Computed values

formula; space group; functional; remark; total energy with respect to the I-4 configuration with 100% unlike-atom pairs [meV/atom]
NaLiB2O4; C2; HSE03; doubtful: it includes the strain energy of another functional's geometry; -2.217